r2SCAN+rVV10 gives an excess electron self-trapped as a small polaron in CsSe3Sn (P-1) (remark: no self-trapped carrier was found) a polaron binding energy of 0.00 eV.

DFT (r2SCAN) predicts that hole self-trapping in Ag2F6Hf (P-62m) has a polaron binding energy of 1.34 eV, an Et − Ev of 2.85 eV, a strain energy of the distorted lattice of 1.51 eV and a hopping barrier of 0.51 eV.

r2SCAN+rVV10 predicts that hole self-trapping in AlK3P2 (P-1) has a polaron binding energy of 0.18 eV.

r2SCAN+rVV10 gives a self-trapped electron in C10H8N6Se2Zn (Cmce) a polaron binding energy of 0.31 eV, an Ec − Et of 0.83 eV and a strain energy of the distorted lattice of 0.52 eV.